{"formula": "orthorhombic Nd2SiP", "sg": "Cmcm, no. 63", "xc": "HSE06", "remark": "4f levels left out", "calculated band-gap energy [eV]": 0.00}
{"formula": "orthorhombic GaTa3O9", "sg": "Pmma, no. 51", "xc": "HSE06", "calculated band-gap energy [eV]": 4.34}